Fm-3m TiC(100) on top of Fm-3m K2SnCl6(100) by r²SCAN+rVV10 (remark: this method failed a lab check: work of separation) -> separation work 0.230 J/m^2